First-principles data

compound	space group	system	theory	remark	result
InGaZnO$_{4}$ (amorphous)	-	O atom (bonded to 3 In and 1 Ga; 3.26 Å from the defect) at an O vacancy (charge 0; the missing O was bonded to 3 In and 1 Ga; nearest metals In at 1.9 Å, In at 2.0 Å, In at 2.5 Å, Ga at 2.5 Å and Ga at 2.9 Å)	DFT-r2SCAN	such values missed their lab check; a learned potential made the glass	quadrupole coupling C_Q of ¹⁷O 2.12 MHz; field-gradient asymmetry η 0.86
gaseous AlFCl⁻	-	anion of: chlorofluoroaluminium	ωB97M-V//ωB97X-D3(BJ)	-	ground-state spin multiplicity 1
non-crystalline In–Ga–Zn oxide with [In]:[Ga]:[Zn] = 3:1:2	-	Zn atom (bonded to 4 O at 1.91 to 2.15 Å), quenched sample no. 2, free of defects	r2SCAN with semicore states	such values missed their lab check; a learned potential made the glass	quadrupole coupling C_Q of ⁶⁷Zn 28.2 MHz
an extra Ge atom in fluorosilicate glass (SiOF) with 7% F	-	charge +1, mean over cells' lowest sites	DFT-r2SCAN	the glass is a bond-switching model	Bader charge of Ge 0.81 e; net spin moment 1 μB
a-TiO$_{2}$ slab with 4.1 surface OH per nm²	-	reaction RuCp2 → Ru(C5H5)* + C5H5* (RuCp2 = bis(cyclopentadienyl)ruthenium), surface cell area 1.46 nm², p = 10 Pa	transition-state theory on rev-vdW-DF2//r2SCAN+rVV10	this method missed its lab check on sticking probabilities; a higher saddle may lie on the way; one patch of a glass that a learned potential made; the saddle covers only part of the step; with estimated vibrations	log10 of the rate constant of the reaction from the adsorbed state in s⁻¹ (250 °C) -11.5
gas-phase electron-impact dissociative ionization SOF + e⁻ → O⁺ + SF + 2e⁻	-	-	PBE0-D3(BJ)//ωB97X-D3(BJ)	not checked against measurements	thermochemical threshold energy at 0 K 19.22 eV
In$_{2}$O$_{3}$ (amorphous)	-	O atom (bonded to 4 In at 2.12 to 2.47 Å), quenched sample no. 2, free of defects	DFT-r2SCAN	such values missed their lab check; a learned potential made the glass	quadrupole coupling C_Q of ¹⁷O 3.00 MHz; field-gradient asymmetry η 0.61
freestanding (010)-oriented ZrO$_{2}$ thin film 6 cation layers thick, cut from the ferroelectric orthorhombic Pca2_1 phase	-	polar c axis, coverage of 1 HCl per 27 Å² on each face	r2SCAN+rVV10	not checked against measurements	surface stress along the cell's 5.08 Å edge (positive if tensile) -1.71 N/m; surface stress perpendicular to the cell's 5.08 Å edge (positive if tensile) -0.29 N/m; magnitude of the shear surface stress along the cell's 5.08 Å edge 0.00 N/m
α-quartz silica	P3$_{2}$21, No. 154	palladium at the silicon position, overall spin moment 0 μB when the defect charge is -2, 1 μB when it is -3	DD-r2SCAN	a lower electronic state was found; an unsure charge correction; one vibration describes it poorly; a lower state was found; such barriers missed their lab check, and real ones can be far lower	classical capture barrier from the configuration-coordinate curves (electron capture at charge -2) 0.17 eV; Marcus capture barrier (electron capture at charge -2) 0.07 eV
surface reaction c-C6(ads) → chain-C6(ads) on Al$_{3}$Ti(110) with Al termination	-	chain-C6: a chain of bare carbon atoms, ring-C6: a ring of bare carbon atoms	RPBE//rev-vdW-DF2	the surface itself rearranges	activation barrier from the adsorbed reactant 0.68 eV
Cu atom dissolved interstitially in amorphous GeS$_{2}$	-	charge -1 e, most stable site in each amorphous cell, cell-averaged	DFT-r2SCAN	a learned potential made the glass; the guest binds to a flaw of the glass in some cells	Bader charge of Cu 0.46 e; net spin moment 0 μB
hydrogen interstitial defect in amorphous In-Ga-Zn oxide of metal composition In:Ga:Zn = 4:2:3	-	charge +1, hydroxyl O bonded to In at 2.22, 2.29 and 2.36 Å, next O at 2.55 Å from H	DFT-r2SCAN	a learned potential made the glass; this method's wavenumbers just missed their lab check	harmonic O-H stretch wavenumber 3669 cm-1; O-H bond length 0.971 Å; Bader charge of H 0.58 e